Calculated properties

[r²SCAN ΔSCF] amorphous Al₂O₃ layer between (001)-oriented TaN electrodes, Ta atom (bonded to 1 O at 2.15 Å and 5 N at 2.23 to 2.82 Å; in the electrode's outer plane) in a stack (remark: atoms' shifts narrowly missed their lab check; one small model of the interface; the stack has a lower, rebuilt form): Ta 4f binding-energy shift from gaseous TaF₅ (Fermi-level reference for the solid, vacuum-level reference for the gas) = -11.79 eV, Ta 4f BE shift vs. the electrode-interior average = -0.02 eV
[LAK on r²SCAN geometries] amorphous In-Ga oxide (In:Ga = 2:1), H atom (neighbours In at 1.89 Å (which has 5 O), In at 2.12 Å (5 O), In at 2.44 Å (5 O); nearest O at 2.75 and 2.76 Å) at an O vacancy holding one H (charge +1; as H on metal; the missing O was bonded to 4 In; nearest metals In at 2.0 Å, In at 2.2 Å, In at 2.3 Å, In at 2.6 Å and In at 3.6 Å) (remark: such values missed their lab check, which had only other elements; a learned potential made the glass): ²H QCC (C_Q) = 0.045 MHz, EFG tensor asymmetry = 0.37
[transition-state theory on HSE06-D3(BJ)//r²SCAN+rVV10 with a ωB97M-V cluster correction] β-Si₃N₄(0001) slab with 6.0 NH₂ and 6.0 NH surface sites per nm², reaction N-SiHCl2* + NH2 → N-SiCl2* + NH3 (hydrogen abstraction by a radical; following N-H* + SiHCl3 → N-SiHCl2* + HCl; the grafted Si is bonded to one NH of the surface), calculated in a cell of 1.50 square nanometers (remark: not checked against measurements): common logarithm of the rate coefficient in s⁻¹ for reaction from the adsorbed state at T = 300 °C = 9.7, common logarithm of the rate coefficient in s⁻¹ for reaction from the adsorbed state at T = 400 °C = 10.0
[r²SCAN on HSE06 geometries] monoclinic ZrO₂ (P2₁/c), C_O-Cl_O associate, charge -2, spin 1/2, on the O site with 4 Zr at a mean 2.21 Å and the O site with 3 Zr at a mean 2.09 Å, about C1 symmetry, nucleus: Zr with 7 O at 2.06 to 2.29 Å, 5.55 Å from the atom with the most spin (remark: not checked against measurements): C_Q(⁹¹Zr) = -25.1 MHz
[LAK on r²SCAN geometries] amorphous 5:1:3 indium-gallium-zinc oxide, Zn atom (bonded to 4 O; to 5 O without the defect; 2.25 Å from the defect) at an O vacancy holding two H (charge +2; as one H on metal and a hydroxyl; the missing O was bonded to 2 In and 2 Zn; nearest metals In at 1.9 Å, Zn at 2.1 Å, Zn at 2.2 Å, In at 2.6 Å and Zn at 3.7 Å) (remark: such values missed their lab check; a learned potential made the glass): QCC C_Q for Zn-67 = 12.5 MHz
[DD-RSH-CAM] HfSiO₄ (I4₁/amd), Pb_Hf defect (remark: a charge may not be stable): zero-phonon energy for hole capture at a centre of charge -1 = 4.70 eV, E_rel (h⁺ capture at q = -1) = 1.21 eV, ⟨ħω⟩ (h⁺ capture, initial q = -1) = 81 meV, S (Huang–Rhys, lower bound) for h⁺ capture at q = -1 = 15.0, classical barrier ΔE_b for non-radiative hole capture in the -1 charge state = 2.52 eV, PL band maximum ħω_max for radiative capture of a VBM hole in charge state -1 = 3.49 eV
[r2SCAN] PtAl₂ (Fm3̄m), unsupported 0.21-nm-thick nanosheet with (110) faces, made, 1 atom thick, at 300 K, current in the [11̄0] direction (remark: not checked against measurements): G_ball/W (ΔE_F = -0.2 eV) = 2.73 G₀/nm, G_ball/W (ΔE_F = -0.1 eV) = 3.09 G₀/nm, G_ball/W (ΔE_F = +0.1 eV) = 3.74 G₀/nm, G_ball/W (ΔE_F = +0.2 eV) = 4.11 G₀/nm
[LAK on r²SCAN geometries] amorphous Ga2O3, O atom (bonded to 3 Ga; 2.66 Å from the defect) at an O vacancy holding one H (charge -1; as H on metal; the missing O was bonded to 3 Ga; nearest metals Ga at 1.9 Å, Ga at 2.0 Å, Ga at 2.2 Å, Ga at 3.0 Å and Ga at 3.2 Å) (remark: such values missed their lab check; a learned potential made the glass; metals trap two of the electrons): C_Q (e²qQ/h) of ¹⁷O = 5.94 MHz